Calculated properties

formula & symmetry & functional & average bond length from Cd to its 5 closest atoms [Å] \\
\hline
CdAl4O7 & C2/c & r2SCAN & 2.279 \\